DFT results

r2SCAN gives the Zr-Ir-Zn compound Zr6IrZn (R-3, rhombohedral) a quadrupole coupling size (Zn) of 0.487 MHz and a highest NQR line (Zn) of 0.146 MHz.
r2SCAN gives Na2Lu(CO3)(PO4) (P21/m, monoclinic) a quadrupole coupling size (Lu) of 1521 MHz, a highest NQR line (Lu) of 325 MHz, a field gradient Vzz (C) of 3.15 ×10²¹ V/m², a field gradient's asymmetry (C) of 0.31, a field gradient Vzz (P) of -1.09 ×10²¹ V/m² and a field gradient's asymmetry (P) of 0.80.
r2SCAN predicts that Li3Ca2RuO6 (C2/m) has a quadrupole coupling size (Ru) of 23.9 MHz and a highest NQR line (Ru) of 6.90 MHz.
r2SCAN+rVV10 gives BiAsSe3 (P21/m) a quadrupole coupling size (As) of 74.6 MHz and a highest NQR line (As) of 38.5 MHz.